- a-InGaZnO4 at a low density of 5.24 g/cm³, O atom (bonded to 1 In and 3 Zn; 3.55 Å from the defect) at an O vacancy (charge 0; the missing O was bonded to 2 In and 2 Zn; nearest metals In at 2.1 Å, In at 2.1 Å, Zn at 2.5 Å, Zn at 2.6 Å and Ga at 3.7 Å): r²SCAN (remark: such values missed their lab check; a learned potential made the glass; includes a lasting rearrangement of the glass; the sign means little, as η is near 1) quadrupole coupling C_Q of ¹⁷O -2.91 MHz, field-gradient asymmetry η 0.94